Simulation summary

PBEsol on HSE06 geometries run on wurtzite AlN (space group P63mc, no. 186), complex formed by C substituting for N and C substituting for N, charge -1, spin 1/2, about Cs symmetry, nucleus: Al with 3 N at 1.90 to 1.91 Å and 1 C at 1.96 Å, 4.71 Å from the atom with the most spin (remark: the sign means little, as η is near 1) finished: e²qQ/h of ²⁷Al = 1.31 MHz
PBEsol on HSE06 geometries run on α-Al2O3 (space group R-3c, no. 167), complex formed by N substituting for O and Zn substituting for Al, charge +1, spin 1/2, about C1 symmetry, nucleus: Al with 5 O at 1.86 to 1.96 Å and 1 N at 2.03 Å, 2.03 Å from the atom with the most spin (remark: this charge is never the stable one) finished: e²qQ/h of ²⁷Al = 3.25 MHz, N↑ − N↓ in the atom's Voronoi cell = -0.003 electrons